Simulation summary

Formula	Symmetry	System	Theory	Remark	Result	lab value
Lu2PSe	P4/mmm	-	G0W0 from r2SCAN	-	lifetime of electrons at 2 eV by G0W0 8.5 fs; inelastic mean free path of electrons at 2 eV by G0W0 6.3 nm; inelastic mean free path of electrons at 5 eV by G0W0 1.1 nm; lifetime of holes at 2 eV by G0W0 16.9 fs; inelastic mean free path of holes at 2 eV by G0W0 9.6 nm	-
HfCuSn	P63mc	-	r2SCAN	-	shear modulus 66 GPa; Young's modulus 167 GPa	-
Zr3TiN4	R-3m	-	anisotropic Eliashberg theory in r2SCAN	-	superconducting temperature by anisotropic Eliashberg theory in r2SCAN, with any correction for spin-orbit coupling 13.4 K	-
NbMo2Tc3(21-32) slab	P-3m1	-	r2SCAN+rVV10	-	surface energy 3.23 J/m2	-
Ca2Nb2O7	Cc	-	r2SCAN, of the electrons alone, at long wavelengths	-	birefringence 0.015; refractive index 2.214	Ca2Nb2O7 (P21): refractive index = 1.97 (single crystal, least principal value)
Ca2Al3Zr14N19	P3m1	-	r2SCAN	-	density 6.16 g/cm³; energy above competing phases 35 meV/atom; cohesive energy 6.71 eV/atom; states at Fermi level 0.24 per eV per atom	-
Sc3CS2	P-3m1	-	r2SCAN	-	shear modulus 86 GPa; Young's modulus 208 GPa	-
NiIr7Si8	Pm	-	r2SCAN	-	formation energy -0.71 eV/atom	-
ZnPtW2S8	P42/mcm	-	HSE06+D3	-	computed band gap 1.77 eV	-
MnHg2In4Sn2	C2/m	-	r2SCAN	-	magnetic moment 0.00 μB/atom	-
Tl2Si2O5	Pbcn	-	HSE06	-	formation energy -2.17 eV/atom	-
LaAuO2	R-3m	-	r2SCAN	-	density 7.88 g/cm³; energy above competing phases 62 meV/atom; cohesive energy 5.63 eV/atom	-
CuMnCrO4	P4122	-	r2SCAN+U	-	shear modulus 68 GPa; Young's modulus 182 GPa	-
LiVRuSi	F-43m	-	r2SCAN	-	bulk modulus 191 GPa	-
BeSi2CN2	I-4m2	-	HSE06	-	volume 8.9 Å³/atom	-
MgRuSn4	I4/mcm	-	r2SCAN	-	shear modulus 57 GPa; Young's modulus 139 GPa	-
K2NaAlH2F4	I4/mmm	-	r2SCAN+rVV10	-	magnetic moment 0.00 μB/atom	-
Tl2NiMnO6	P21/c	(112) surface	r2SCAN	-	surface energy 1.13 J/m2	-
Sn5SeS4	Cmc21	-	r2SCAN	-	volume 26.4 Å³/atom	-
Ge3W4Te8I6(10-12) slab	P312	-	r2SCAN+rVV10	perhaps lowered by a distortion	surface energy 0.43 J/m2	-
Ta2IrC	R-3m	-	r2SCAN	-	bulk modulus 292 GPa	-
Ti5Ge3	I4/mcm	-	r2SCAN	-	magnetic moment 0.00 μB/atom	-
KPbSb	Pnma	-	r2SCAN	-	magnetic moment 0.00 μB/atom	-
CaCo4	I4/mmm	(103) surface	r2SCAN	-	work function 3.89 eV	-